We ran HSE06 on r2SCAN geometries on an O atom (bonded to 1 In, 1 Ga and 1 Zn; 3.10 Å from the defect) at an O vacancy (charge 0; the missing O was bonded to 2 In and 2 Ga; nearest metals Ga at 1.7 Å, In at 1.8 Å, In at 2.4 Å, Ga at 2.5 Å and In at 3.3 Å) in low-density non-crystalline InGaZnO4 (mass density 5.53 g/cm³) (remark: such values missed their lab check; a learned potential made the glass) and found that its NQCC C_Q for ¹⁷O is -5.02 MHz.